hexagonal MnCoGe (space group P63/mmc, No. 194), Ir_Ge center, 1 in 12 / HISS / density of states N(E) averaged over approximately E_F ± 0.4 eV 0.282 states/eV per atom / electron spin polarization in an energy window around E_F -8.69 % / total spin moment m_s of the cell 56.63 μ_B / highest spin magnetic moment among all atomic sites 3.908 μ_B